First-principles data

Task: estimate the GGA-PBEsol result for P substituting for Se (next to 2 Bi, 1 La and 3 Li) in Li2LaBiSe4 (P2/m) (1 in 16).
Answer: substitution energy 2.23 eV

Q: What does GGA-PBEsol give for monoclinic Li$_3$TaO$_4$(010) surface (No. 12) (6.1 Å film)?
A: The surface energy is 1.19 J/m2.

Q: What does r2SCAN+D3(BJ) give for triclinic Pd$_9$PtAl$_4$ (No. 1) (close pair) (remark: doubtful: it includes the strain energy of another functional's geometry)?
A: The interaction energy of the pair (negative for attraction) is 0.164 eV.

Q: What does SevenNet-l3i5 (machine-learned potential) give for the neutral point defect H$_{\mathrm{i}}$ in tetragonal ZnGa$_5$O$_8$ (No. 119) (28-atom cell, from the pure elements)?
A: The defect formation energy is 0.87 eV.

Q: What does r2SCAN+rVV10 give for cubic YAg$_2$Al(110) surface (No. 225) (11.9 Å film)?
A: The work function is 3.71 eV.

Task: estimate the HSE result for triclinic ZnFePO$_5$ (No. 2) (remark: doubtful).
Answer: calculated widest gap near the Fermi level 3.403 eV

Q: What does optB86b-vdW give for hexagonal LaIrSn(10$\bar{1}$0) surface (No. 189) (19.3 Å film)?
A: The density of states within about 0.2 eV of the Fermi level is 0.724 states/eV per atom.

Task: estimate the mTASK result for orthorhombic Ta$_3$Pd (No. 65).
Answer: density of states within about 0.2 eV of the Fermi level 0.868 states/eV per atom and mean Fermi velocity 4.447 10⁵ m/s

Task: estimate the rVV10 result for a sheet of monoclinic CoPtSe$_4$ (No. 10) (3 layers).
Answer: cleavage energy 0.81 J/m2

Q: What does HSE give for the (11-20) surface of Li2BaCaP2 (P-3m1) (8.8 Å film)?
A: The calculated band gap is 1.69 eV.

Q: What does HSE give for Li substituting for Pd in BaPdGa6 (P4/mmm) (1 in 4)?
A: The substitution energy is 1.72 eV.

Task: estimate the GGA-PBEsol result for the point defect Zr$_{\mathrm{Ca}}$ in hexagonal Ca$_2$PdCuP$_2$ (No. 187) (1 in 18) (remark: doubtful).
Answer: substitution energy -0.06 eV

Q: What does r²SCAN give for trigonal Fe$_5$Si (No. 164)?
A: The net moment is 1.93 μB/atom.

Task: estimate the r²SCAN result for the point defect C$_{\mathrm{Se}}$ (3-fold site) in rhombohedral Mo$_3$Se$_4$ (No. 148) (1 in 16).
Answer: calculated widest gap near the Fermi level 0.932 eV and calculated gap between filled and empty levels 0.062 eV
Experiment gives undoped Mo3Se4 (Chevrel phase, R-3) a band gap of 0 eV (a metal, no gap).

Task: estimate the HSE result for orthorhombic KPdH(100) surface (No. 63) (8.2 Å film).
Answer: calculated smallest direct gap 1.485 eV

Task: estimate the mBJ result for 15R-ZnS.
Answer: calculated widest gap near the Fermi level 3.795 eV and calculated gap between filled and empty levels 3.795 eV
In experiments on ZnS (zinc blende, F-43m), the band gap is 3.68 eV (direct, bulk).

Q: What does r²SCAN give for hexagonal V$_4$C$_2$PS (No. 187) (remark: without LO-TO splitting)?
A: The top optical phonon is 642 cm-1.

Q: What does HSE give for tetragonal Ta$_2$Mn(001) surface (No. 139) (4.8 Å film)?
A: The density of states within about 0.2 eV of the Fermi level is 0.765 states/eV per atom, the spin polarisation near the Fermi level is 12.12 % and the largest spin moment on one atom is 1.151 μB.

Task: estimate the r²SCAN result for trigonal BiSb$_3$Si$_6$S$_{18}$ (No. 143).
Answer: volume 26.8 Å³/atom

Q: What does r²SCAN give for rhombohedral Hf$_2$Ti$_2$C$_3$N (No. 166)?
A: The lattice constant a is 3.163 Å and the lattice constant c is 30.91 Å.

Q: What does PET-OMat-S (machine-learned potential) give for Zn2SiGeP3Sb (P1)?
A: The shear modulus (Hill average) is 42.85 GPa, the Young's modulus (Hill average) is 106.0 GPa, the highest zone-centre vibration of the computed cell is 439.4 cm⁻¹, the energy of mixing from Zn2Si2P3Sb and Zn2Ge2P3Sb in the C2 structure is 0.470 meV/atom, the Poisson's ratio (Hill average) is 0.236 and the longitudinal speed of sound in a polycrystal is 5.418 km/s.

Q: What does LDA give for monoclinic In$_5$N$_2$As$_2$Sb (No. 8)?
A: The density of states within about 0.4 eV of the Fermi level is 0.154 states/eV per atom.

Q: What does vdW-DF-cx give for the point defect Pb$_{\mathrm{Zr}}$ (15-fold site) in orthorhombic Zr$_3$AlS (No. 63) (1 in 18)?
A: The density of states within about 0.4 eV of the Fermi level is 0.629 states/eV per atom.

Task: estimate the r2SCAN+D3(BJ) result for the neutral point defect Sr$_{\mathrm{Ba}}$ in trigonal Ba$_2$Sr$_7$ (No. 162) (27-atom cell, Ba-rich).
Answer: defect formation energy -0.03 eV